Computed values

| compound | space group | functional | lowest zone-center optical phonon frequency (negative if imaginary) [cm⁻¹] |
|---|---|---|---|
| Bi2Se2IBr | Pm | LDA | 40.70 |